Compound  Symmetry  System  Theory  Remark  Result  measured
Li3In  No. 225  -  PBEsol  -  lowest zone-center optical phonon frequency (negative if imaginary) 202.7 cm⁻¹  -
MoGeO4  No. 65  -  LDA  -  lowest zone-center optical phonon frequency (negative if imaginary) 99.66 cm⁻¹  -
CaZn3O4  Pm  -  MACE-MPA-0 (machine-learned potential)  -  lowest zone-center optical phonon frequency (negative if imaginary) 81.36 cm⁻¹  -
RuNiAl2  Pmn21  -  MACE-MPA-0 (machine-learned potential)  doubtful: it relaxed to a cell whose proportions differ from the given one's by over 8%  lowest zone-center optical phonon frequency (negative if imaginary) 48.04 cm⁻¹  -
Fe2CoPt  No. 71  -  EAM (force field)  -  lowest zone-center optical phonon frequency (negative if imaginary) 94.00 cm⁻¹  -
L10 PdHg  -  (001) plane strained biaxially by +3%  PET-OMat-S (machine-learned potential)  -  lowest zone-center optical phonon frequency (negative if imaginary) 118.1 cm⁻¹  -
LiNbS3  No. 161  -  PBEsol  -  lowest zone-center optical phonon frequency (negative if imaginary) 36.16 cm⁻¹  -
Ge2ScSb3Se8  C222  -  MACE-MPA-0 (machine-learned potential)  -  lowest zone-center optical phonon frequency (negative if imaginary) -101.5 cm⁻¹  -
Mn3PtPdNi  Pmm2  -  PET-OMat-S (machine-learned potential)  not the ground state  lowest zone-center optical phonon frequency (negative if imaginary) 84.02 cm⁻¹  -
Ga4Al2PAs5  No. 156  -  GFN1-xTB (tight binding)  -  lowest zone-center optical phonon frequency (negative if imaginary) 31.15 cm⁻¹  -
AlN  -  -  PBE  -  lowest zone-center optical phonon frequency (negative if imaginary) 237.6 cm⁻¹; average high-frequency dielectric constant 4.505; long-wavelength refractive index n_∞ averaged over polarisation directions 2.122; birefringence Δn (n_e − n_o) 0.052  electronic permittivity 4.6, refractive index 2.15 (wurtzite, 300 K, infrared)
RuNiTi2  No. 123  -  PET-OMat-S (machine-learned potential)  -  lowest zone-center optical phonon frequency (negative if imaginary) 140.7 cm⁻¹  -
Cu2CdSiSe4  No. 82  -  PET-MAD-S 1.6 (machine-learned potential)  -  lowest zone-center optical phonon frequency (negative if imaginary) 48.01 cm⁻¹  -
PbGeSeTe  No. 160  -  MACE-MPA-0 (machine-learned potential)  -  lowest zone-center optical phonon frequency (negative if imaginary) 54.51 cm⁻¹  -
TiNbRu2  No. 225  at a pressure of 5 GPa  SevenNet-0 (machine-learned potential)  -  lowest zone-center optical phonon frequency (negative if imaginary) 70.64 cm⁻¹  -
BaSrF4  P4/mmm  -1% biaxial strain in the (100) plane  PBE  -  lowest zone-center optical phonon frequency (negative if imaginary) 102.4 cm⁻¹; average high-frequency dielectric constant 2.291; long-wavelength refractive index n_∞ averaged over polarisation directions 1.514  -